First-principles data

Compound  Space group  Functional  Remark  E_form [eV atom⁻¹]  expt.
Al1 Cl3  #167  LDA  -  -1.69  Al1 Cl3 (C2/m): formation enthalpy -704.2 kJ/mol, or -1.825 eV/atom (298.15 K)
K3 La1 S6 Tb2  #12  PBEsol  -  -1.91  -
Ba1 Pd1 Te1  #216  LAK  -  -1.13  -
YRh3P  I4mm  mBEEF  -  -0.98  -
RbCu2VS4  Ama2  PBEsol  -  -0.87  -
Ac1 Cu1 O6 S1  #149  r2SCAN+rVV10  -  -1.75  -
Al1 Ga1 O6 Si2  #157  LDA  doubtful: it includes the strain energy of another functional's geometry  -2.87  -
Sc3NiAl3Si2  P-62m  rSCAN  doubtful: it includes the strain energy of another functional's geometry  -0.80  -
TiTa2V3C3  P3m1  optPBE-vdW  -  -0.55  -
Hf4NbMoC6  C2/m  WC  doubtful: it includes the strain energy of another functional's geometry  -0.79  -
Ca2 In3 Mg1 Zn4  #21  HSE06  -  -0.27  -
Ag2 Cd1 S1 Se1 Sn1 Te2  #8  AM05  doubtful: it includes the strain energy of another functional's geometry  -0.22  -
As3 Sc4 Se1  #65  HSE06  -  -1.70  -
As1 Cu2 Mg2 P1  #74  r²SCAN  -  -0.46  -
Pt5Cd  C2/m  r²SCAN  -  -0.16  -
Ge2 Ti2 V1 Zr1  #115  HSE06  -  -0.53  -
Co4 Ge1 Si3 Y4  #107  LDA  doubtful: it includes the strain energy of another functional's geometry  -0.81  -
BaSrCa2Sn2  Pmn21  LDA  -  -0.81  -
Pt3 Ti5  #115  LAK  doubtful: it includes the strain energy of another functional's geometry  -0.83  -
BaAl2SiSn  P3m1  N12  -  -0.15  -
Ti4Ni4In2BiSb  I-4  r²SCAN  -  -0.46  -
PtSiS3  C2/m  rVV10  -  -0.62  -
Br4 I2 K2 Li1 Sc1  #87  LDA  doubtful: it includes the strain energy of another functional's geometry  -1.88  -
Ag1 Cs3 K2 Sb2  #166  r2SCAN+SOC  -  -0.56  -
Ag1 Sn1 Y2  #123  PET-OMAD-S (machine-learned potential)  -  -0.57  -
Hf2 Pt1 Se4 Te2  #8  r2SCAN+D3(BJ)  -  -0.97  -
Nb2GeC MAX phase  -  r²SCAN  -  -0.63  -
Hg2 Pb1 Te4 Zn1  #25  mBEEF  -  -0.29  -
Br1 C2 N1 O1  #2  r2SCAN+rVV10  doubtful: it includes the strain energy of another functional's geometry  -0.02  -
Au1 Zn4  #139  HSE06  -  -0.11  -
IrPt3  I4/mmm  HSE06  doubtful: it includes the strain energy of another functional's geometry  0.07  -
Cs2NaAlBr6  Fm-3m  PBEsol  -  -1.65  -